Calculated properties

Task: estimate the r2SCAN+rVV10 result for a VIr3(110)/La2Hf2O7(110) junction.
Answer: shortest distance across 1.78 Å and interface dipole 1.40 eV

Q: What does r2SCAN+rVV10 with HSE06 band edges give for AgCu2PS4(010)/CdZnTe2(100) [zincblende (110)]?
A: The valence offset (film less substrate) is -0.49 eV and the conduction offset (film less substrate) is 0.47 eV.

Task: estimate the r2SCAN+rVV10 result for P-6m2 LiPd(10-11) on C2/c CaGa4O7(100).
Answer: shortest distance across 1.86 Å and interface dipole -0.57 eV

Task: estimate the r2SCAN+rVV10 with HSE06 band edges result for a TiSi(001)/AlInP2(100) [zincblende (110)] stack (remark: this method failed a lab check: a barrier's change between two metals on one substrate).
Answer: electron barrier 0.85 eV and hole barrier 1.34 eV

Q: What does r2SCAN+rVV10 with HSE06 band edges give for P-4m2 HgCdTe2(100) [zincblende (110)] on Fd-3m ZnAl2O4(110)?
A: The valence offset (film less substrate) is 2.70 eV and the conduction offset (film less substrate) is -2.91 eV.

Q: What does dielectric-dependent PBE0 give for amorphous Sm0.9Nb0.1O1.16N0.29 on GaN (remark: a learned potential made the glass; 4f levels left out)?
A: The calculated insulator gap is 3.855 eV.

Q: What does r2SCAN with hybrid band edges give for the a-Mg0.7Hf0.3O0.95N0.24–Si interface (remark: a learned potential made the glass; this method failed its lab check)?
A: The electron barrier is 1.097 eV and the hole barrier is 2.432 eV.

Task: estimate the r2SCAN+rVV10 with HSE06 band edges result for KAgO(101)/ScAl3N4(010) [wurtzite (11-20)].
Answer: valence offset (film less substrate) -0.23 eV and conduction offset (film less substrate) -2.31 eV

Q: What does r2SCAN+rVV10 give for Pm-3m LaCd(110) on Pm-3m LaAlO3(110)?
A: The shortest distance across is 2.52 Å and the interface dipole is 0.23 eV.

Q: What does r2SCAN+rVV10 give for a cubic LaAlO3(110)/InP(110) junction?
A: The work of separation is 0.55 J/m², the shortest distance across is 2.15 Å and the interface dipole is -0.21 eV.

Q: What does r2SCAN+rVV10 give for a Mo(110)/Sr2GeSe4(100) junction (remark: this method failed a lab check: work of separation)?
A: The work of separation is 1.80 J/m².

Task: estimate the DFT-r2SCAN result for Ir/AlGaAs2(001).
Answer: interface energy 0.77 J/m²

Q: What does DFT-r2SCAN give for interfacial antimony impurity on silicon lattice sites, TiSi(001) on Si(111) (incorporated dose: 1.95x10^14 at/cm2) (remark: the Fermi level reaches a band edge; an idealized interface; this method failed its lab check)?
A: The electron barrier is 0.01 eV and the hole barrier is 0.76 eV.

Q: What does r2SCAN+rVV10 give for BL YOCl (remark: this method failed a lab check: normal stiffness)?
A: The normal stiffness is 42.3 GPa/nm.

Task: estimate the r2SCAN+rVV10 with HSE06 band edges result for AgInO2(01-12)/La2SiO5(010).
Answer: valence offset (film less substrate) 1.44 eV and conduction offset (film less substrate) -3.19 eV

Q: What does r2SCAN+rVV10 give for Fm-3m Cu(111) on Pm-3m TbHg(111)?
A: The work of separation is 2.42 J/m², the shortest distance across is 2.57 Å and the contact potential is 1.08 eV.

Q: What does r2SCAN with HSE06 band edges give for LaPb3/diamond(111) (remark: this method failed its lab check)?
A: The electron barrier is 3.86 eV and the hole barrier is 1.43 eV.

Q: What does r2SCAN+rVV10 give for a SrTiO3(100)/TaRuSb(100) junction?
A: The work of separation is 1.67 J/m², the shortest distance across is 1.91 Å and the interface dipole is -0.17 eV.

Task: estimate the r2SCAN with HSE06 band edges result for crystalline NbVN2 deposited on a-ZrO2, interfacial oxygen 7 nm⁻² (remark: a learned potential made the glass; doubtful).
Answer: hole barrier 2.781 eV

Q: What does r2SCAN+rVV10 give for Fm-3m TiN(100) on I-42d CuBSe2(110) (remark: this method failed a lab check: work of separation)?
A: The work of separation is 0.52 J/m².

Q: What does r2SCAN+rVV10 give for WS2/SbI3 bilayer?
A: The binding energy is 12.74 meV/Å², the spacing is 3.581 Å and the interface dipole is 0.05 eV.

Task: estimate the r2SCAN with HSE06 band edges result for crystalline Pd3Nb deposited on a-HfO2, interfacial oxygen 7 nm⁻² (remark: a learned potential made the glass; doubtful).
Answer: hole barrier 2.693 eV

Task: estimate the r2SCAN with HSE06 band edges result for ScPt/AlGaN2(10-10) (remark: this method failed its lab check).
Answer: electron barrier 2.01 eV and hole barrier 2.18 eV

Q: What does DFT-r2SCAN give for TaPd2/Si(001)?
A: The interface energy is 0.06 J/m².

Task: estimate the r2SCAN+rVV10 result for Au(111) on CaCO3(10−14) (calcite structure) (remark: this method failed a lab check: a work of adhesion's change between two substrates).
Answer: work of separation 0.52 J/m², work of adhesion (at most twice the metal's surface energy) 0.52 J/m² and contact angle 125 degrees

Task: estimate the r2SCAN+rVV10 result for a LaMg3(100)/AlInP2(100) [zincblende (110)] junction (remark: this method failed a lab check: work of separation).
Answer: work of separation 1.77 J/m²

Task: estimate the r2SCAN+rVV10 result for a Lu(10-11)/GaTe(20-1) junction.
Answer: shortest distance across 2.84 Å and interface dipole -1.00 eV

Task: estimate the r2SCAN with HSE06 band edges result for Ru2Si/Si(001), with interfacial Y (remark: this method failed its lab check).
Answer: electron barrier 0.55 eV and hole barrier 0.57 eV

Task: estimate the r2SCAN with HSE06 band edges result for Ni3Si/Si(001), with interfacial Ir (remark: this method failed its lab check).
Answer: electron barrier 0.61 eV and hole barrier 0.51 eV

Task: estimate the r2SCAN+rVV10 result for a Hf2S(0001)/orthorhombic SrZrO3(001) junction.
Answer: shortest distance across 2.12 Å and interface dipole 2.15 eV

Q: What does r2SCAN+rVV10 give for a KLaTe2(0001)/rhombohedral InSe(0001) junction?
A: The work of separation is 0.20 J/m², the shortest distance across is 3.18 Å and the interface dipole is -1.60 eV.

Q: What does r2SCAN+rVV10 give for the monolayer TiS3/Bi(0001) interface?
A: The unrelaxed work of separation is 0.334 J/m², the spacing is 3.191 Å, the work function of the contact is 4.309 eV and the change of vacuum level on adding the sheet is 0.692 eV.